{"formula": "CuSbSnS4", "sg": "Imma", "case": "neutral H interstitial, 28-atom cell", "xc": "rMS-RPBEl", "density of states N(E) averaged over approximately EF ± 0.4 eV [states/eV per atom]": 0.193}
{"formula": "delafossite PdCoO2", "case": "neutral carbon interstitial defect (C_i), 28-atom cell", "xc": "HLE17", "density of states N(E) averaged over approximately EF ± 0.4 eV [states/eV per atom]": 0.221}